First-principles data

PET-OMAD-S (machine-learned potential) gives β-cristobalite SiO2 (I-42d) a bulk modulus of 22 GPa. Experimentally, SiO2 (amorphous, fused silica) has a bulk modulus of 36.9 GPa (Corning 7940).